DFT results

Calculations on ordered Na0.5Li0.5Cl in P4/mmm with optB88-vdW yield an energy of mixing from NaCl and LiCl in the Fm-3m structure of 33.81 meV/atom.